Calculated properties

a single Co adatom on Co(0001); RPBE; nearest-neighbour distance to Co at the preferred adsorption site: 2.28 Å; adatom height at the lowest-energy site, relative to the outermost atom of the clean surface: 1.74 Å; q$_{Bader}$ at the most stable adsorption site: 0.06 e; adatom spin moment magnitude (Hirshfeld) at the preferred adsorption site: 2.17 μ_B; ΔE(hcp − fcc): -0.095 eV